* orthorhombic HfZrCrN<sub>3</sub> (Imm2, No. 44): r²SCAN (remark: doubtful) near-Fermi-level density of states (DOS, window half-width ≈ 0.2 eV) 0.416 states/eV per atom
* orthorhombic ordered W<sub>0.5</sub>Mo<sub>0.5</sub> (Cmmm, No. 65), -1% biaxial strain in the (010) plane: PBE near-Fermi-level density of states (DOS, window half-width ≈ 0.2 eV) 0.533 states/eV per atom, average Fermi velocity 7.520 10⁵ m/s, strain energy 4.889 meV per atom, mean in-plane stress (negative in compression) -4.874 GPa
* γ′-Fe4C (Pm-3m): PBEsol near-Fermi-level density of states (DOS, window half-width ≈ 0.2 eV) 1.040 states/eV per atom, DOS spin polarization near E<sub>F</sub> -75.63 %, largest local spin magnetic moment μ<sub>spin</sub> 2.974 μ_B
* rhombohedral ordered Ge<sub>2.5</sub>Si<sub>1.5</sub>C (R3m, No. 160): PBE near-Fermi-level density of states (DOS, window half-width ≈ 0.2 eV) 0.124 states/eV per atom
* rhombohedral TaNbCN (R3m, No. 160): PBE near-Fermi-level density of states (DOS, window half-width ≈ 0.2 eV) 0.297 states/eV per atom, average Fermi velocity 7.657 10⁵ m/s
* cubic EuTe (Fm-3m, No. 225): r2SCAN+rVV10 (remark: doubtful) near-Fermi-level density of states (DOS, window half-width ≈ 0.2 eV) 0.479 states/eV per atom, DOS spin polarization near E<sub>F</sub> 89.38 %
* IrCo2Ag (P4/mmm): vdW-DF-cx near-Fermi-level density of states (DOS, window half-width ≈ 0.2 eV) 1.331 states/eV per atom, average Fermi velocity 2.883 10⁵ m/s, DOS spin polarization near E<sub>F</sub> -58.91 %, largest local spin magnetic moment μ<sub>spin</sub> 1.765 μ_B
* Ti3MoN2 (Imm2), -1% biaxial strain in the (100) plane: PBEsol (remark: doubtful: the average over energy may be far from the value at the Fermi level itself, and can even change the other way) near-Fermi-level density of states (DOS, window half-width ≈ 0.2 eV) 0.669 states/eV per atom
* cubic Ag<sub>2</sub>Pb (Fm-3m, No. 225): LDA near-Fermi-level density of states (DOS, window half-width ≈ 0.2 eV) 0.378 states/eV per atom, average Fermi velocity 10.91 10⁵ m/s
* tetragonal Ba<sub>2</sub>BiNbO<sub>6</sub> (P4/mmm, No. 123): PW91 near-Fermi-level density of states (DOS, window half-width ≈ 0.2 eV) 0.108 states/eV per atom
* tetragonal Zr<sub>2</sub>Fe (I4/mcm, No. 140), +2.25% shear strain between [001] and [110]: LDA near-Fermi-level density of states (DOS, window half-width ≈ 0.2 eV) 1.006 states/eV per atom, strain energy 0.764 meV per atom, shear component of the stress tensor 0.602 GPa
* NbMo (Pm-3m): MS2 near-Fermi-level density of states (DOS, window half-width ≈ 0.2 eV) 0.572 states/eV per atom, average Fermi velocity 8.562 10⁵ m/s
* hexagonal WMoP2Cl2 (P-6m2, hexagonal), at 3 GPa: PBE+D3(BJ) near-Fermi-level density of states (DOS, window half-width ≈ 0.2 eV) 0.661 states/eV per atom
* AuInSn2 (P4mm), +1.5% biaxial strain in the (001) plane: PBE (remark: doubtful: the k-mesh, or the interpolation on it, may be too coarse) near-Fermi-level density of states (DOS, window half-width ≈ 0.2 eV) 0.426 states/eV per atom, average Fermi velocity 8.366 10⁵ m/s
* MnFe5Sn2Ge2 (Cm), +3% uniaxial strain along [100]: PBE+rVV10L near-Fermi-level density of states (DOS, window half-width ≈ 0.2 eV) 0.569 states/eV per atom, DOS spin polarization near E<sub>F</sub> -2.75 %, largest local spin magnetic moment μ<sub>spin</sub> 2.166 μ_B
* monoclinic Co<sub>3</sub>Al<sub>5</sub> (Pm, No. 6), -1% biaxial strain in the (001) plane: PBEsol near-Fermi-level density of states (DOS, window half-width ≈ 0.2 eV) 0.616 states/eV per atom, strain energy 2.518 meV per atom, mean in-plane stress (negative in compression) -3.271 GPa
* NbTaAl6 (C2/m), +2% biaxial strain in the (001) plane: PBEsol near-Fermi-level density of states (DOS, window half-width ≈ 0.2 eV) 0.145 states/eV per atom, strain energy 10.80 meV per atom, mean in-plane stress (negative in compression) 5.385 GPa
* LuPt2Si2 (I4/mmm): SCAN near-Fermi-level density of states (DOS, window half-width ≈ 0.2 eV) 0.547 states/eV per atom
* monoclinic MgCd<sub>2</sub> (C2/m, No. 12), -1% biaxial strain in the (001) plane: PBE near-Fermi-level density of states (DOS, window half-width ≈ 0.2 eV) 0.275 states/eV per atom
* rhombohedral ordered In<sub>0.5</sub>Al<sub>0.5</sub>Bi (R3m, No. 160): PBEsol (remark: doubtful) near-Fermi-level density of states (DOS, window half-width ≈ 0.2 eV) 0.051 states/eV per atom
* Re2S3Se, sheet, on the lattice of W2S3Se: r²SCAN (remark: doubtful: the cells may differ in a second way, such as a distortion that only some of them made, so their differences needn't come from the stated change) near-Fermi-level density of states (DOS, window half-width ≈ 0.2 eV) 0.392 states/eV per atom
* trigonal Mn<sub>2</sub>Sb<sub>2</sub>O<sub>5</sub> (P-3m1, No. 164): LDA (remark: doubtful) near-Fermi-level density of states (DOS, window half-width ≈ 0.2 eV) 0.224 states/eV per atom, DOS spin polarization near E<sub>F</sub> 35.44 %
* hexagonal VNbC<sub>2</sub> (P-6m2, No. 187), on the lattice of TaNbC2: rSCAN near-Fermi-level density of states (DOS, window half-width ≈ 0.2 eV) 0.623 states/eV per atom, average Fermi velocity 4.121 10⁵ m/s
* GeH (P42/mmc): TPSS near-Fermi-level density of states (DOS, window half-width ≈ 0.2 eV) 0.286 states/eV per atom, average Fermi velocity 11.18 10⁵ m/s